Calculated properties

[WC] NbMoO₅ in I4mm (remark: doubtful: it includes the strain energy of another functional's geometry): E_form = -2.18 eV atom⁻¹
[PBEsol] TaNb₂C₃ in P6̄m2: E_form = -0.22 eV atom⁻¹
[PBE] SnGe₁₅ in P3m1 (remark: doubtful: it includes the strain energy of another functional's geometry): E_form = 0.06 eV atom⁻¹
[PBEsol] GeSc₂SeTe₃ in Imm2: E_form = -0.89 eV atom⁻¹
[MACE-MPA-0 (machine-learned potential)] spinel MgGa2O4 in Fd-3m: E_form = -2.29 eV atom⁻¹
[MACE-MPA-0 (machine-learned potential)] LaYGa₂O₆ in P4/mmm: E_form = -2.68 eV atom⁻¹
[PBE] PbMgSSe in Pmm2: E_form = -0.81 eV atom⁻¹
[PBE+D3(BJ)] ScSbSTe₂ in R3m: E_form = -0.84 eV atom⁻¹